Calculated properties

MACE-MPA-0 (machine-learned potential) run on YSc5N6 (space group P-3m1, trigonal) finished: C44 = 148.2 GPa
GGA-PBEsol run on CeAuSn (space group P6_3mc, hexagonal) finished: enthalpy of formation = -0.71 eV atom⁻¹
GGA-PBE run on mawbyite (H2PbFe2As2O10), spins ferromagnetic (remark: doubtful: the gap is so narrow that the bands may be crossed or inverted) finished: calculated band-gap energy = 0.03 eV
GGA-PBEsol run on FePt2Ni (space group Pmmm, orthorhombic) finished: lattice constant a = 2.676 Å, unit-cell edge length b = 3.639 Å, c = 5.384 Å, ρ = 15.98 g cm⁻³, ⟨dNN⟩ = 2.627 Å, d_min(Fe–first shell) = 2.635 Å; vs lab value: FePt2Ni (ferronickelplatinum, P4/mmm): density = 15.39 g/cm³ (calculated from X-ray cell)
revPBE run on LaYAu2Bi4 (space group P4mm) finished: calculated band-gap energy = 0.00 eV
DFT-LDA run on Cs2AgYF6 (space group P4/mmm, tetragonal), P4/mmm order with 67% unlike pairs finished: ρ = 5.216 g cm⁻³, ⟨dNN⟩ = 2.340 Å
LAK run on HfRu3AlN3 (space group P-6m2) finished: calculated band-gap energy = 0.00 eV
Stillinger-Weber (force field) run on CdZn3S2Te2 (space group Cmm2, orthorhombic), -2% biaxial strain in the (010) plane finished: cell volume per atom = 24.7 Å3/atom